DFT results

Q: What does hybrid DFT (HSE06) give for KNi2Te2 [I4/mmm] (remark: doubtful: it relaxed to a cell whose proportions differ from the given one's by over 8%)?
A: The lowest optical phonon at the zone centre (negative if imaginary) is -71.95 cm⁻¹.

Q: What does MACE-MPA-0 (machine-learned potential) give for Pt3Co7 [Amm2]?
A: The lowest optical phonon at the zone centre (negative if imaginary) is 81.56 cm⁻¹.

Q: What does PET-OMat-S (machine-learned potential) give for Mo3MnIn2C2 [P3m1]?
A: The lowest optical phonon at the zone centre (negative if imaginary) is 62.43 cm⁻¹.

Q: What does SevenNet-l3i5 (machine-learned potential) give for Ag7Al3 [C2/m]?
A: The lowest optical phonon at the zone centre (negative if imaginary) is 33.93 cm⁻¹.

Task: estimate the PET-OMat-S (machine-learned potential) result for CoIn3Ni4 [P4/mmm].
Answer: lowest optical phonon at the zone centre (negative if imaginary) 69.06 cm⁻¹

Q: What does SevenNet-l3i5 (machine-learned potential) give for CaRhO [P42/mmc]?
A: The lowest optical phonon at the zone centre (negative if imaginary) is -209.4 cm⁻¹.

Task: estimate the PET-MAD-S 1.6+D3(BJ) (machine-learned potential) result for Be2Mg5S4Se3 [R3m].
Answer: lowest optical phonon at the zone centre (negative if imaginary) 29.47 cm⁻¹

Task: estimate the DFT-PBEsol result for CaMnAsH [P4/nmm].
Answer: lowest optical phonon at the zone centre (negative if imaginary) 126.9 cm⁻¹

Q: What does PET-OMat-S (machine-learned potential) give for CoInNi4 [Pm]?
A: The lowest optical phonon at the zone centre (negative if imaginary) is 75.40 cm⁻¹.

Task: estimate the optPBE-vdW result for Ir5Ag [P4/mmm].
Answer: lowest optical phonon at the zone centre (negative if imaginary) 61.58 cm⁻¹

Task: estimate the hybrid DFT (HSE06) result for A15 V3Sn [Pm-3n].
Answer: lowest optical phonon at the zone centre (negative if imaginary) 92.81 cm⁻¹

Task: estimate the rigid-ion Morse (force field) result for CaZn2O3 [P3m1].
Answer: lowest optical phonon at the zone centre (negative if imaginary) 43.56 cm⁻¹

Task: estimate the DFT (r2SCAN) result for BaNi2Si [P63/mmc].
Answer: lowest optical phonon at the zone centre (negative if imaginary) 36.23 cm⁻¹

Q: What does MACE-MPA-0 (machine-learned potential) give for TlRbLa2O4 [P-6m2]?
A: The lowest optical phonon at the zone centre (negative if imaginary) is 19.51 cm⁻¹.

Q: What does PET-MAD-S 1.6 (machine-learned potential) give for Fr4ZnP2 [R-3m]?
A: The lowest optical phonon at the zone centre (negative if imaginary) is 33.61 cm⁻¹.

Q: What does DFT-PBEsol give for Ga2Hf2O7 [C2/m]?
A: The lowest optical phonon at the zone centre (negative if imaginary) is -84.60 cm⁻¹, the mean electronic relative permittivity is 4.433 and the long-wavelength refractive index (mean over directions) is 2.105.

Q: What does MACE-MPA-0 (machine-learned potential) give for Ca2CdPt4Ge3 [P-4m2]?
A: The lowest optical phonon at the zone centre (negative if imaginary) is 34.57 cm⁻¹.

Q: What does SevenNet-l3i5 (machine-learned potential) give for Fe4IrIn5 [P4/mmm] (remark: doubtful: it relaxed to a cell whose proportions differ from the given one's by over 8%)?
A: The lowest optical phonon at the zone centre (negative if imaginary) is 43.63 cm⁻¹.

Task: estimate the DFT-PBEsol result for CaPbGe2O6 [Fm-3m].
Answer: lowest optical phonon at the zone centre (negative if imaginary) -177.8 cm⁻¹

Q: What does MACE-MPA-0 (machine-learned potential) give for Ti3MoCo2 [P-3m1]?
A: The lowest optical phonon at the zone centre (negative if imaginary) is 96.35 cm⁻¹.

Q: What does WC give for LaCuGe [P-6m2] ((0001) plane strained biaxially by +0.75%)?
A: The lowest optical phonon at the zone centre (negative if imaginary) is 98.59 cm⁻¹.

Task: estimate the PET-OMAD-S (machine-learned potential) result for CuZnHgBSe4 [I-4].
Answer: lowest optical phonon at the zone centre (negative if imaginary) 41.22 cm⁻¹

Task: estimate the PET-OMat-S (machine-learned potential) result for Fe3Rh5 [P4/mmm].
Answer: lowest optical phonon at the zone centre (negative if imaginary) 86.74 cm⁻¹

Q: What does MACE-MPA-0 (machine-learned potential) give for Ta3WTi2C6 [P-3m1]?
A: The lowest optical phonon at the zone centre (negative if imaginary) is 27.71 cm⁻¹.